1. Mo in Im-3m, Ga on Mo's site at the top of the slip by 1/2[11-1] on (112): RPBE on r2SCAN geometries (remark: not checked against measurements) segregation energy at the site closest to the fault plane (negative = bound) -0.614 eV
2. amorphous InGaZnO4 (cooled at 270 K/ps), O atom (bonded to 1 In and 2 Ga; to 3 Ga without the defect; 3.60 Å from the defect) at interstitial H (charge -1; as a hydroxyl; nearest metals Ga at 2.5 Å, Zn at 2.6 Å, Ga at 2.6 Å, In at 2.8 Å and Ga at 3.0 Å): r2SCAN meta-GGA (remark: not checked against measurements; a learned potential made the glass; metals trap two of the electrons, and in HSE06 such forms are almost never as stable as charge +1; includes a lasting rearrangement of the glass; without the cell's charged background, about 0.2 eV higher per unit of positive charge; with the core hole its sign may differ) initial-state ΔBE(O 1s) vs. the O mean in the defect-free film 0.39 eV, initial-state ΔBE(O 1s) vs. the same atom without the defect 0.24 eV
3. electron ionization of gaseous AsH2(OH) with neutral loss of AsH2 to leave OH⁺ and 2 free electrons: B2GP-PLYP-D3(BJ)//ωB97X-D3(BJ) (remark: not checked against measurements) thermodynamic threshold (T = 0 K) 16.16 eV
4. wurtzite GaN in P63mc, Ru on Ga's site, charge +1, no free-carrier scattering, averaged over directions: r2SCAN + T-matrix and Boltzmann transport (remark: this method missed its lab check on dopants that give free carriers; the defect's scattering is probably a little low) defect concentration at which κ_latt(300 K) is 10% below its defect-free value 1e+19 per cm³, defect concentration at which κ_latt(300 K) is 50% below its defect-free value 1.7e+20 per cm³
5. Rh(111) (clean surface), O atom (in CHO2; bonded to C, and to Rh of the surface) of reacted HCOOH (split into CHO2 (on Rh) and H (on Rh)), coverage 1.01 per nm²: RPBE ΔSCF on r2SCAN+rVV10 geometries (remark: not checked against measurements; other products may be lower) O 1s BE shift (after adding the work function of the surface without adsorbates, reference: O attached to C in HCOOH vapor) -2.87 eV
6. polar orthorhombic (Pca21) HfO2 with Mg on 6.25% of the cation sites and Ta on 12.5% of the cation sites, stress-free, one quasi-random Hf26Ta4Mg2O64 cell: r2SCAN+rVV10 (remark: not checked against measurements) Hill average of the bulk modulus, K_H 211 GPa, G_H 114 GPa
7. one rhenium atom on free-standing monolayer 1H-MoS2 with a vacancy of one molybdenum and all its six sulfur neighbours, at the transition state for passing through: r2SCAN+rVV10 structural deformation energy of the sheet 1.40 eV
8. Rh2Si in Pnma, stoichiometric crystal: r2SCAN + transition-state theory with r2SCAN vibrations (remark: this method missed its lab check on diffusion in compounds; a lower path may exist) E_a(D_f.u., ∥ c, 300 °C) for net transport of whole formula units, non-tracer 4.05 eV, log10[D_f.u. (cm² s⁻¹)] for net mass transport, not tracer diffusion, at 100 °C, ∥ c -54.5, log10[D_f.u. (cm² s⁻¹)] for net mass transport, not tracer diffusion, at 300 °C, ∥ c -35.4, log10[D_f.u. (cm² s⁻¹)] for net mass transport, not tracer diffusion, at 400 °C, ∥ c -30.1, frequency factor D_0 for net mass transport of complete formula units along [001], not tracer diffusion 2 cm²/s, pressure-derived activation volume V_a of the formula-unit mass-transport diffusivity (non-tracer), along [001] 1.29 atomic volumes
9. gaseous LuI3⁻, doublet, anion of: lutetium triiodide: ωB97X-D3(BJ) harmonic frequency ω_1 (of 6 modes, lowest first) 29 cm-1, harmonic frequency ω_2 (of 6 modes, lowest first) 30 cm-1, harmonic frequency ω_3 (of 6 modes, lowest first) 32 cm-1, harmonic frequency ω_4 (of 6 modes, lowest first) 142 cm-1, harmonic frequency ω_5 (of 6 modes, lowest first) 180 cm-1, harmonic frequency ω_6 (of 6 modes, lowest first) 180 cm-1
10. Cu(111) with a terrace Br density of 4.6 per nm², etch step *CuBr + *Br → CuBr2(g) (the Cu is an adatom, and takes Br from the terrace), 0.88 nm² cell: transition-state theory on RPBE//r2SCAN+rVV10 (remark: not checked against measurements; the products lie above the transition state; the saddle may be that of another motion) base-10 logarithm of the rate constant over the barrier, in s⁻¹, at 25 °C 11.2, base-10 logarithm of the rate constant over the barrier, in s⁻¹, at 250 °C 11.8, base-10 logarithm of the rate constant over the barrier, in s⁻¹, at 600 °C 12.1
11. amorphous In-Ga-Zn oxide (In:Ga:Zn = 5:1:3), O atom (neighbours In at 1.99 Å (which has 5 O), In at 2.04 Å (6 O), In at 2.11 Å (6 O)), defect-free, quenched sample 4: r2SCAN ΔSCF (remark: not checked against measurements; a learned potential made the glass) ΔBE(O 1s) relative to the O mean in the defect-free film -0.26 eV
12. SeTa2 in P4/nmm, r2SCAN structure: HSE06 hybrid DFT (remark: without dispersion, so weakly bound layers or chains may lie too far apart) average Fermi velocity 3.65 ×10⁵ m/s
13. clean AlN(10-10) with adsorbed BCl3, coverage 1.08 per nm², intact: ωB97M-V//r2SCAN+rVV10 (remark: not checked against measurements; at best metastable, as a reacted form is lower in r2SCAN+rVV10) adsorbate binding energy E_b (more negative = stronger binding) -0.84 eV
14. [Au(C6H4N3)(H2O)] species in an aqueous medium, linear, singlet, ligand bound by 1 ring N; ligand, in any protonation state: benzotriazole: ωB97M-V/SMD//B3LYP-D4 with 12 explicit outer waters net intrinsic atomic orbital charge of the outer-sphere water molecules 0.03 e
15. Ti(N(CH3)2)2(HCl)N adsorbed on N/Ti-terminated TiN(100): rev-vdW-DF2 (remark: some starts fell apart, so it may be short-lived) smallest bond length between Ti of the adsorbate and N of the surface 1.93 Å, shortest adsorbate-surface Ti-Ti bond length 2.85 Å, smallest bond length between N of the adsorbate and Ti of the surface 2.23 Å, shortest adsorbate-surface N-N bond length 1.43 Å, longest Ti-N bond length in the adsorbate 2.12 Å, d_C–N of the adsorbed species 1.47 Å
16. vanadium aluminium carbide in P63/mmc, vacancy-assisted ruthenium migration, on Al's site, paired with a vacancy of Al: r2SCAN meta-GGA m_Ru at the TS 0.0 μ_B, relaxation volume at the saddle point -1.3 Å^3, minimum Ru-V distance at the transition state 2.38 Å, minimum Ru-Al distance at the transition state 2.48 Å
17. atomic N adsorbed on diamond(100)-(2×1), with one H on each dimer atom, coverage 0.99 per nm²: rev-vdW-DF2//r2SCAN+rVV10 (remark: not checked against measurements; at best metastable, as a reacted form is lower in r2SCAN+rVV10) adsorbate binding energy E_b (more negative = stronger binding) -0.11 eV, E(adsorbate/surface) − E(surface) − ½E(N2) 5.04 eV
18. a-InGaZnO (In:Ga:Zn = 1:1:2), Zn atom (bonded to 4 O; 3.20 Å from the defect) at interstitial H (charge -1; as H on metal; nearest metals Zn at 1.8 Å, In at 1.9 Å, Zn at 2.9 Å, Ga at 3.0 Å and Zn at 3.2 Å): HSE06 on r2SCAN geometries (remark: such values missed their lab check; a learned potential made the glass; usually not the lowest form at this charge; the sign means little, as η is near 1) ⁶⁷Zn quadrupolar coupling constant C_Q -23.5 MHz
19. monoclinic zirconium(IV) oxide, sulfur substitutional on oxygen, on the O site with 3 Zr neighbours at a mean 2.09 Å, net spin 1 μB at charge +3 and 0 μB at charge +2, in a metastable form at charge +2: r2SCAN meta-GGA (remark: it has rearranged away from the named sites; one charge is never the lowest (negative U); the host also self-traps holes; such barriers missed their lab check, and real ones can be far lower) classical hole capture barrier at charge +2 from the configuration coordinate diagram 0.05 eV, Marcus hole-capture barrier, q = +2 0.06 eV
20. bare Ru(0001) slab, reaction [C4H10O3P]H* + Hf(MeCp)2Me(OMe) → [C4H10O3P]Hf(MeCp)2(OMe)* + CH4 (Hf(MeCp)2Me(OMe) = methoxo(methyl)bis(methylcyclopentadienyl)hafnium) at a full inhibitor layer of butylphosphonic acid (bound by BuPO3H2 → PC4H10O3* + ½ H2; 5.7 per nm²), less one molecule per cell,, 1.57 nm² cell: rev-vdW-DF2//r2SCAN+rVV10 (remark: not checked against measurements; from a constrained structure, not a true saddle; the reference layer relaxed to a lower form) ΔE_TS (vs. separated reactants) 3.44 eV, activation barrier from the adsorbed state 4.16 eV
21. 4H-carborundum, chlorine substitutional on carbon neighboring hydrogen at an interstitial site, 4H polytype, charge +1, spin 1/2, on the quasi-cubic site of C, about C1 symmetry, nucleus: Si with 4 C at 1.87 to 1.90 Å, 3.31 Å from the atom with the most spin: HSE06 hybrid DFT (remark: the isotropic part lacks core polarization) ²⁹Si A-tensor principal component of least magnitude -58.7 MHz, ²⁹Si principal hyperfine coupling constant (intermediate in magnitude) -58.8 MHz, ²⁹Si A-tensor eigenvalue of greatest magnitude -66.5 MHz
22. HfZrO4 in P21, interstitial F, an ordered alloy: HSE06 hybrid DFT (remark: the guest may have taken a host atom's site) d_NN(F–Zr) at q = +3 2.21 Å, d_NN(F–Zr) at q = +2 2.20 Å, d_NN(F–Zr) at q = +1 2.18 Å
23. reaction NiCp2(g) + 2 SiH3N(CH3)2(g) → NiSi2(s) + 2 CpH(g) + 2 HN(CH3)2(g) + H2(g): rev-vdW-DF2 (remark: this method missed its lab check, putting depositions too far uphill) ΔE_el for the reaction -1.81 eV, reaction free energy at 200 °C with each gas at 1 bar -2.74 eV, reaction free energy at 300 °C with each gas at 1 bar -2.97 eV, reaction free energy at 400 °C with each gas at 1 bar -3.20 eV
24. a-InGaZnO (In:Ga:Zn = 3:1:1), In atom (bonded to 6 O; 3.09 Å from the defect) at an O vacancy holding two H (charge +2; as one H on metal and a hydroxyl; the missing O was bonded to 3 In; nearest metals In at 1.8 Å, In at 2.5 Å, In at 2.7 Å, Zn at 3.3 Å and In at 3.5 Å): HSE06 on r2SCAN geometries (remark: such values missed their lab check, which had only other elements; a learned potential made the glass) ¹¹⁵In NMR quadrupolar coupling parameter C_Q 277 MHz
25. the gas-phase reaction InH2(NiPr2) → InH3 + iPrN=CMe2: CCSD(T)//PBE0-D3(BJ) (remark: not checked against measurements) ΔrH(298 K) 91.9 kJ/mol
26. wurtzite Zn0.67Mg0.33O with S on 2.08% of the anion sites, stress-free, one quasi-random Zn32Mg16O47S cell: DFT-LDA (remark: not checked against measurements) κ_⊥ (static, perpendicular to c, fixed strain) 7.65, κ_33 (static, fixed strain) 8.63
27. amorphous SiO2 with 4.1 OH per nm², reaction O-H* + Hf(NO3)4 → O-Hf(NO3)3* + HNO3 at a full inhibitor layer of acetic acid (bound by AcOH + OH* → C2H3O2* + H2O; 3.4 per nm²), less one molecule per cell,, 1.45 nm² cell, gas at 10 Pa: transition-state theory on HSE06-D3(BJ)//r2SCAN+rVV10 (remark: not checked against measurements; one patch of a glass that a learned potential made; the slab has a lower form; with estimated vibrations) log10(net TOF / s⁻¹) at 150 °C, without competing reactions 2.8, log10(net TOF / s⁻¹) at 250 °C, without competing reactions 1.8, log10(net TOF / s⁻¹) at 350 °C, without competing reactions 1.0
28. clean Si0.75Ge0.25(001)-2×1, strained to the lattice of Si (−1.0%), reaction PH3(g) → PH2* + H* (dissociative adsorption; PH2 goes to the Si atom and H to the Ge atom) at the two atoms of one dimer (bare Si and bare Ge), 2.36 nm² cell: transition-state theory on r2SCAN+rVV10 (remark: this method missed its lab check on barriers; one random arrangement of the alloy) log10(k/s⁻¹) from the adsorbed state at 1000 °C 9.4
29. wurtzite InN in P63mc, Cu on In's site: HSE06 hybrid DFT (remark: a further charge may be stable; this method missed its lab check) highest stable charge state 2 e, lower limit of the stable charge states 0.00 e
30. diamond cubic Si in Fd-3m, B on Si's site next to interstitial C, charge 0, C2v symmetry, local vibrational mode: the 3rd highest of 4, an asymmetric Si-B-Si stretch: HSE06 at r2SCAN's lattice harmonic wavenumber for a supercell of 64 lattice sites with single-k-point sampling 681 cm-1
31. Si-terminated hexagonal MoSi2(10-11) with adsorbed MoOI: rev-vdW-DF2 shortest adsorbate-surface Mo-Mo bond length 2.40 Å, smallest bond length between Mo of the adsorbate and Si of the surface 2.41 Å, smallest bond length between I of the adsorbate and Si of the surface 2.88 Å, smallest bond length between O of the adsorbate and Si of the surface 1.70 Å, smallest bond length between O of the adsorbate and Mo of the surface 2.17 Å, d_Mo–I of the adsorbed species 2.79 Å
32. dissociative ionization of gaseous CHBr into CBr + H⁺ + 2 e⁻ by electron impact: r2SCAN-D4//ωB97X-D3(BJ) (remark: a ground state's spin is unsure) thermodynamic threshold (T = 0 K) 17.02 eV